{"formula": "gas-phase reaction Ru(NH2)Cl3 + NH3 → Ru(NH2)2Cl2 + HCl", "xc": "ωB97X-D3(BJ)", "entropy of reaction at 298 K and 1 bar [J/(mol K)]": -14.1, "ZPE contribution to the enthalpy of reaction [kJ/mol]": -4.9}
{"formula": "hexagonal La2O3", "sg": "P-3m1", "case": "complex formed by an aluminum-for-lanthanum substitution and a germanium-for-lanthanum substitution (Al_La–Ge_La), charge state -1, C1 symmetry, close to Cs", "xc": "HSE06 at r2SCAN's lattice", "average Al–O bond length over 4 bonds to the defect Al [Å]": 1.797}
{"formula": "reaction cyclo[CH2CH2CH2CH2CH]* → cyclo[CH2CH2CH2CHCH]* + H* on Mo/N-terminated β-Mo2N(001)", "xc": "rev-vdW-DF2", "remark": "this method missed its lab check", "activation energy from the adsorbed reactant [eV]": 0.38}
{"formula": "a-Al2O3 functionalized with OH at 7.2 groups/nm²", "case": "Si atom (in a molecule with no bond to the surface; bonded to N and 3 C) of intact adsorbed SiMe3(NEt2), adsorbate coverage of 0.90 per nm²", "xc": "HSE06 ΔSCF on r2SCAN+rVV10 geometries", "remark": "not checked against measurements; one small patch, and a learned potential made the glass; the surface is metastable, as it has a lower form", "core-level Si 2p3/2 binding-energy shift (relative to Si bonded to N and 3 C in gaseous SiMe3(NEt2)) [eV]": -0.07}